Crystal & Case & Method & Remark & Result \\
\hline
monolayer GeS in the SnS structure & at +4% strain along the armchair axis with the other axis held, in a form that is relaxed from a start with the two planes slid opposite ways, and the metals close together between the chalcogens, on the polar form's lattice & DFT-LDA & not checked against measurements & total-energy difference E − E(polar) 48.78 meV per 4-atom cell \\
reaction AlH3(N(CH3)3)* → AlH3* + N(CH3)3* on Al/Sc-terminated Al3Sc(111) precovered with 3.4 N(CH3)2 per nm² & cell cross-section 1.16 nm^2 & harmonic transition-state theory on optB88-vdW//rev-vdW-DF2 & the same calculation in rev-vdW-DF2 missed its lab check on clean surfaces' barriers; the layer rearranges into a higher form than its reference, and a lower one may exist; an adsorbed state may be short-lived; only an estimate, as no saddle converged; may be too fast, as any rise to the separated fragments isn't counted & log10 of the rate constant of the forward reaction in s⁻¹ at 200 °C 9.4; log10 of the rate constant of the forward reaction in s⁻¹ at 300 °C 10.1; log10 of the rate constant of the forward reaction in s⁻¹ at 400 °C 10.6 \\